LiCu2Ga4 [P4/mmm] by PBEsol -> room-temperature resistivity 7.9 μΩ-cm
Pd7AuAs2 [I4/mmm] by r²SCAN -> formation energy from the elements -0.29 eV per atom
Sm2Pd4Ga3 [Cmce] by phonons alone in r²SCAN, at 300 K -> electron MFP at 300 K 2.46 nm
Ta3Si [P42/n] by r²SCAN -> computed bandgap 0.00 eV; vs measured: Ta3Si (A15, Pm-3n): band gap 0 eV (a metal, no gap)
ordered Sc3.5In1.5N [Cmmm] by Boltzmann equation in r²SCAN -> relative coherence contribution to the lattice thermal conductivity at 300 K (BTE, r2SCAN) 2.36 %, mean ratio of phonon line width to phonon frequency at 300 K (DFT-BTE, r2SCAN) 0.73 %
KVTeO6 [P-31c] by r²SCAN -> electronic dielectric constant 3.95, min. optical phonon freq. -73 cm^-1, highest optical phonon frequency for q → 0 including the nonanalytic term 732 cm^-1
Ag2Cl3 [R-3c] by r²SCAN+rVV10 -> maximum on-site magnetic moment 0.23 μB, Js 0.10 T, absolute spin polarisation at the Fermi level 57 %, energetic preference for ferromagnetism over the lowest-lying alternative ordering 9 meV per magnetic atom
BaIn2I6 [R3], wavelength: 400, thickness: 2000, diameter: 80, bias: 5, gap: HSE06, bands: semilocal by AMSET (on r²SCAN's bands) -> electron mobility (μe) in the PD 1.8 cm²/Vs, mobility μp of holes in the photodiode material 0.9 cm²/Vs